Calculated properties

GeSb2S2Te2, sheet, -0.8% biaxial strain in its plane by HSE06@PBE (remark: doubtful) -> electron affinity χ 5.22 eV
PtAg<sub>3</sub>CuAl<sub>3</sub> [P4mm, #99] by LDA -> electronic density of states near the Fermi level (within about 0.2 eV) 0.286 states/eV per atom
GST124, 2D form by SCAN (remark: doubtful) -> VBM depth below vacuum 4.68 eV
Y4AgHg2Cd [R-3m] by GGA-PBEsol -> heat of formation -0.49 eV per atom